Mn2NiPt6 (space group Fmmm), (001) surface plane, 5.8 Å film by DFT (LDA) (remark: not the ground state) -> calculated bandgap energy 0.00 eV
Co2Fe6Ni2PdPt (space group Cm) by DFT (r2SCAN) (remark: doubtful: it includes the strain energy of another functional's geometry) -> enthalpy of formation -0.07 eV per atom
BiSiTe3, neutral Si vacancy defect in a sheet, 30-atom cell by DFT (r2SCAN) -> geometric thickness (center to center of the outermost atoms) 3.986 Å, average displacement of first-nearest-neighbor atoms away from the defect site -0.534 Å, maximum host-atom displacement 1.117 Å
RuCu3Al8 (space group Pm-3m), Li substituting for Cu, 1 in 6 by rev-vdW-DF2 -> N(E) within ~0.4 eV of EF 0.414 states/eV per atom